Fe$_3$Ga in Pm$\bar{3}$n, cobalt-for-iron substitution, 1 in 24
functional: r²SCAN
substitution energy E$_{sub}$: -0.2 eV

Y3Tl in R-3m, Hg substituting for Tl, under +0.75% of biaxial strain in the (111) plane, 1 in 9
functional: SOGGA
substitution energy E$_{sub}$: 0.1 eV

ZrMo2ReS8 in Pmm2, Bi substituting for Mo (site 2 of 2), 1 in 4
functional: r²SCAN
remark: doubtful: it includes the strain energy of another functional's geometry
substitution energy E$_{sub}$: 4.2 eV

GaAl3P4 in Pmm2, Zn substituting for Al (site 1 of 2), 1 in 12
functional: HSE
remark: doubtful: it includes the strain energy of another functional's geometry
substitution energy E$_{sub}$: 2.1 eV

TiCoGe in P31m, Mg substituting for Co, 1 in 9
functional: SOGGA
remark: doubtful: it includes the strain energy of another functional's geometry
substitution energy E$_{sub}$: 1.1 eV

Zr$_4$GaC$_2$P in P$\bar{6}$m2, tin-for-gallium substitution, 1 in 4
functional: MACE-MPA-0 (machine-learned potential)
substitution energy E$_{sub}$: -0.2 eV

AgBiSBr$_2$ in Cmcm, chlorine-for-sulfur substitution, 1 in 6
functional: r²SCAN+D3(BJ)
substitution energy E$_{sub}$: 0.3 eV

MgRu$_2$Ge$_2$ in I4/mmm, silver-for-ruthenium substitution, 1 in 10
functional: GGA-PBEsol
substitution energy E$_{sub}$: 0.8 eV